First-principles data

When Al on Si's site in FeSi-type RuSi (P213) is calculated with DFT-HSE06, the (0/-1) defect level above the top of the valence band is 0.01 eV and the (0/-1) defect level below the bottom of the conduction band is 0.75 eV.
We ran r2SCAN+rVV10 on a learned potential's paths on Te<sub>i</sub> migration in cubic MgCd<sub>3</sub>Te<sub>4</sub> (No. 215) (path: the easiest) and found that its barrier height for migration is 0.13 eV.
We ran DFT-r2SCAN on the (001) face of tetragonal Bi<sub>2</sub>FeO<sub>6</sub> (No. 136) (FeO<sub>2</sub>-terminated, with BiO<sub>2</sub> beneath) and found that its work function is 6.67 eV.
When the (100) surface of CeNiGa6 (P4/mmm) (ending in CeNiGa2 over 4 Ga) is calculated with DFT-r2SCAN, the work function is 3.86 eV.
We ran r2SCAN+rVV10 with HSE06 band edges on Sn on Bi's site in orthorhombic BiSbSe3 (Pnma) (remark: further charges may be stable) and found that its free-to-bound emission linewidth at 300 K (electron capture in charge state 0) is 0.26 eV.
When the (001) face of orthorhombic CoMoTeO<sub>6</sub> (No. 18) (terminated by 2 O, with Mo beneath, from the bulk band edges) is calculated with r2SCAN+U+rVV10, the valence band maximum below the vacuum level is 7.58 eV.
When orthorhombic LaTe<sub>2</sub>S (No. 63) is calculated with r2SCAN+rVV10, the formation energy from the elements is -1.50 eV atom⁻¹.
When the v<sub>Zn</sub><sup>0</sup> defect in rhombohedral YZnPO (No. 166) (Zn-rich chemical potentials) is calculated with DFT-r2SCAN, the ΔE<sub>f</sub> without atomic relaxation is 2.06 eV and the Δμ<sub>tot</sub> is 0.0 Bohr magnetons.
When tetragonal Ba<sub>3</sub>GeO<sub>5</sub> (No. 130) is calculated with DFT-r2SCAN, the V/N is 17.5 A^3/atom.
We ran DFT-r2SCAN on the (001) face of orthorhombic NbSi (No. 63) (NbSi-terminated, with NbSi beneath) and found that its work function is 4.35 eV.
We ran r2SCAN with HSE06 band edges on the Cl<sub>O</sub> defect in orthorhombic ZnSe<sub>2</sub>O<sub>5</sub> (No. 60) (4c site (0, 0.43, 0.25)) (remark: further charges may be stable) and found that its (+1/-1) defect level above the top of the valence band is 2.48 eV and its (+1/-1) defect level below the bottom of the conduction band is 1.92 eV.
We ran PBE0 on Si on Sc's site next to Zr on Sc's site in cubic Sc2O3 (Ia-3) and found that its association energy for (Si<sub>Sc</sub>–Zr<sub>Sc</sub>)<sup>+2</sup> from Si<sub>Sc</sub><sup>+1</sup> + Zr<sub>Sc</sub><sup>+1</sup> (isolated defects minus complex) is -0.20 eV, its association energy for (Si<sub>Sc</sub>–Zr<sub>Sc</sub>)<sup>+1</sup> from Si<sub>Sc</sub><sup>+1</sup> + Zr<sub>Sc</sub><sup>0</sup> (isolated defects minus complex) is 0.28 eV, its association energy for (Si<sub>Sc</sub>–Zr<sub>Sc</sub>)<sup>0</sup> from Si<sub>Sc</sub><sup>-1</sup> + Zr<sub>Sc</sub><sup>+1</sup> (isolated defects minus complex) is 0.44 eV, its association energy for (Si<sub>Sc</sub>–Zr<sub>Sc</sub>)<sup>-1</sup> from Si<sub>Sc</sub><sup>-1</sup> + Zr<sub>Sc</sub><sup>0</sup> (isolated defects minus complex) is 0.34 eV and its association energy for (Si<sub>Sc</sub>–Zr<sub>Sc</sub>)<sup>-2</sup> from Si<sub>Sc</sub><sup>-1</sup> + Zr<sub>Sc</sub><sup>-1</sup> (isolated defects minus complex) is 0.10 eV.
We ran r2SCAN+rVV10 on monoclinic TaAsO<sub>4</sub> (No. 12) and found that its monolayer ionization potential is 6.76 eV, its electron affinity E<sub>EA</sub> of the free-standing monolayer is 2.72 eV, its out-of-plane distance between a layer's outermost nuclei is 4.13 angstrom, its relaxation strain of the exfoliated layer is 0.0 %, its interlayer spacing in the crystal is 6.56 angstrom and its shortest distance between atoms in adjacent layers is 3.14 angstrom.
When the H<sub>i</sub> defect in monoclinic Ba<sub>2</sub>Cu<sub>2</sub>Cd<sub>2</sub>S<sub>5</sub> (No. 12) is calculated with r2SCAN with HSE06 band edges, the (+1/0) defect level above the top of the valence band is 1.03 eV, the (+1/0) defect level below the bottom of the conduction band is 1.16 eV, the (0/-1) defect level above the top of the valence band is 1.07 eV and the (0/-1) defect level below the bottom of the conduction band is 1.13 eV.
We ran DD-RSH-CAM on the v<sub>Se</sub> defect in gamma-Sr<sub>2</sub>GeSe<sub>4</sub> (8c site (0.06, 0.28, 0.14)) (remark: further charges may be stable) and found that its (+2/+1) defect level above the top of the valence band is 1.20 eV, its (+2/+1) defect level below the bottom of the conduction band is 2.09 eV, its (+1/0) defect level above the top of the valence band is 1.32 eV and its (+1/0) defect level below the bottom of the conduction band is 1.97 eV.
We ran r2SCAN with HSE06 band edges on the Ca<sub>i</sub> defect in hexagonal CaCuP (No. 194) (under the most favorable growth conditions for the defect) (remark: further charges may be stable) and found that its ΔH<sub>f</sub> (E<sub>F</sub> = E<sub>VBM</sub> + E<sub>g</sub>/2) is 5.21 eV.
When the (01-12) surface of V3MoO6 (R3) (ending in 2 O over VMo, from the bulk band edges) is calculated with r2SCAN+U, the valence band maximum below the vacuum level is 4.26 eV.
We ran DFT-r2SCAN on S on P's site next to interstitial H in zinc-blende InP (F-43m) and found that its (+2/0) defect level above the top of the valence band is 0.54 eV.
We ran r2SCAN with HSE06 band edges on Ag on Zn's site in AgZn2GaO4 (I-42m) (in equilibrium with the phases into which the crystal would decompose) and found that its ΔH<sub>f</sub> (E<sub>F</sub> = E<sub>VBM</sub> + E<sub>g</sub>/2) is 0.81 eV.
We ran r2SCAN with HSE06 band edges on a substitutional Sm impurity at the Co site in CoBO3 (No. 167) (in equilibrium with the phases into which the crystal would decompose) and found that its formation energy in the 0 charge state with the Fermi level at the valence band maximum is 3.55 eV.
When a small hole polaron in triclinic Cu<sub>2</sub>ZnSnSeS<sub>3</sub> (No. 1) is calculated with DFT-r2SCAN (remark: no self-trapped carrier was found), the trapping energy E<sub>trap</sub> is 0.00 eV.
We ran r2SCAN+rVV10 on the (100) face of monoclinic Cs<sub>3</sub>NpO<sub>2</sub>Cl<sub>4</sub> (No. 15) (terminated by half a layer of Cs, with Cl beneath) and found that its Δz of surface Cs (positive away from the slab center) is -0.14 angstrom.
When O<sub>i</sub> migration in GaSb (q = 0) is calculated with CCSD(T) embedded in RPA+ (remark: The region's orbitals weren't clearly set apart from the rest in both structures, so the two regions may not be alike), the 3D migration barrier is 1.34 eV.
We ran DFT-r2SCAN on the (Mg<sub>Ga</sub> + H<sub>i</sub>) complex in beta-Ga<sub>2</sub>O<sub>3</sub> (No. 12) and found that its (+1/0) defect level above the top of the valence band is -0.08 eV.